DFT results

cubic MoW (space group Fd-3m); HSE06 hybrid DFT (remark: doubtful); DOS within ~0.2 eV of E_F 0.427 states/eV per atom; average Fermi velocity 5.047 10⁵ m/s